Calculated properties

r2SCAN on PBEsol geometries predicts that randomly placed As atoms on Mo sites in Mo (Im-3m) (3.0 per 100 lattice sites) has an approximate relative contribution of molybdenum to the PDOS at E_F of 99 % and an approximate relative contribution of arsenic to the PDOS at E_F of 1 %.

r2SCAN on PBEsol geometries gives randomly placed W atoms on Al sites in scandium trialuminide (Al₃Sc) (Pm3̄m, cubic) (Al-site fraction 4%, overall site fraction 2.9/100) an approximate relative contribution of scandium to the PDOS at E_F of 59 %, an approximate relative contribution of aluminum to the PDOS at E_F of 25 % and an approximate relative contribution of tungsten to the PDOS at E_F of 16 %.